compound & space group & system & method & remark & result \\
\hline
In4TeSeS2 & Pm & sheet, 2 layers & r2SCAN+D4 & doubtful & E$_{vac}$ − E$_{CBM}$ 4.8 eV \\
GaInNAs & No. 156 & - & PET-OMat-S (machine-learned potential) & without LO-TO splitting & highest-frequency Γ mode without LO–TO splitting 507 cm^-1 \\